Simulation summary

1. In$_{3}$ScFe$_{3}$MnO$_{12}$ (space group Pmma): r2SCAN+U+rVV10 computed band gap 1.8 eV
2. Mg$_{19}$SiN$_{10}$S$_{2}$ (space group P6$_{3}$/mmc): HSE06 computed band gap 1.4 eV